Calculated properties

[DFT (r2SCAN)] ruthenium impurity at the CSL Σ9 (114)[1-10] symmetric tilt boundary in fcc copper, most favorable segregation site, 1 solute per 1.08 nm²: minimum Ru-Cu distance from the solute = 2.56 Å, Bader charge of the ruthenium solute = -0.20 e, Hirshfeld spin moment of the Ru solute = 0.00 Bohr magnetons, V_Vor(Ru solute) = 12.8 Å³